{"compound": "amorphous InGaZnO4", "system": "Ga atom (bonded to 4 O; 3.79 Å from the defect) at an O vacancy (charge 0; the missing O was bonded to 1 In and 2 Zn; nearest metals Zn at 1.9 Å, In at 1.9 Å, Zn at 2.3 Å, Ga at 2.8 Å and Ga at 3.0 Å)", "method": "r2SCAN", "remark": "not checked against measurements; a learned potential made the glass; with the core hole its sign may differ", "Ga 1s binding energy shift in the initial-state approximation, relative to the Ga mean in the pristine film [eV]": 0.42, "Ga 1s BE shift (initial state only, same atom, defective minus pristine) [eV]": 0.04}